First-principles data

[r2SCAN+rVV10] pyrochlore Bi2Ir2O7(110) on top of L12 ThRh3(110) (remark: the work of separation and contact potential missed their lab checks): work of separation = 3.47 J/m², contact potential = 0.79 eV